When alpha-AgGaO2 (ε = -3% along [0001], all other strain components zero) is calculated with r2SCAN+D4, the strain energy per atom is 17.57 meV/atom and the σ (uniaxial, tension positive) is -15.55 GPa.